First-principles data

[PBE] 6H-SiC (P6₃mc, #186), started as P63mc (form 2): energy relative to the zinc blende structure = -0.56 meV/atom
[GFN1-xTB (tight binding)] wurtzite BAs: energy relative to the zinc blende structure = 16.85 meV/atom
[Stillinger-Weber (force field)] wurtzite ZnSe: energy relative to the zinc blende structure = 0.00 meV/atom
[PET-MAD-S 1.6 (machine-learned potential)] ZnTe (zinc telluride) (P6₄22, #181): energy relative to the zinc blende structure = 164.7 meV/atom
[GFN1-xTB (tight binding)] rock-salt InN (Fm-3m), started as Cmcm: energy relative to the zinc blende structure = 135.3 meV/atom
[r²SCAN] wurtzite BeS (P6₃mc, #186): energy relative to the zinc blende structure = 7.56 meV/atom
[r²SCAN] InP (indium phosphide) (P6₃/mmc, #194) (remark: doubtful: it includes the strain energy of another functional's geometry): energy relative to the zinc blende structure = 342.6 meV/atom
[vdW-DF-cx] tetragonal CuI (remark: doubtful: it includes the strain energy of another functional's geometry): energy relative to the zinc blende structure = -9.52 meV/atom
[SCAN] GaP (gallium phosphide) (P6̄m2, #187) (remark: doubtful: it includes the strain energy of another functional's geometry): energy relative to the zinc blende structure = 618.5 meV/atom
[r2SCAN+D3(BJ)] B1 MgSe: energy relative to the zinc blende structure = -32.74 meV/atom
[Stillinger-Weber (force field)] wurtzite CdS (P6₃mc, #186): energy relative to the zinc blende structure = 0.00 meV/atom
[LDA] B8 BeSe (remark: doubtful: it includes the strain energy of another functional's geometry): energy relative to the zinc blende structure = 452.4 meV/atom